{"formula": "α-cristobalite SiO2 (101) with silanol number α_OH = 4.9 nm⁻² (single silanols)", "case": "C atom (in C7H9O3Ru; bonded to 3 H and C) of the adsorbed product of the step O-Ru(EtCp)* + O3 → O-Ru(EtCpO3)* (earlier: Ru(EtCp)(dmpd) binds at O-H and loses dmpd as Hdmpd; dmpd = 2,4-dimethylpentadienyl), coverage = 0.61/nm2", "xc": "PBEsol ΔSCF on r2SCAN+rVV10 geometries", "remark": "not checked against measurements; the product may have lower forms", "core-level C 1s binding-energy shift (relative to C bonded to 3 H and C in gaseous Ru(EtCp)(dmpd), 1.52 Å from its heavy neighbour) [eV]": -0.38}
{"formula": "hydroxylated bixbyite In2O3(111) with 3.4 bridging OH/nm²", "case": "reaction OH* + aniline → NHPh* + H2O (surface group's replacement), surface cell area 1.78 nm²", "xc": "HSE06-D3(BJ)//r2SCAN+rVV10", "remark": "not checked against measurements; a higher saddle may lie on the way; the path ends above the lowest product, and the step's own rise may be far lower; the product isn't quite the equation's", "ΔE‡_overall, largest rise from any state to a subsequent one, desorption step included [eV]": 1.93}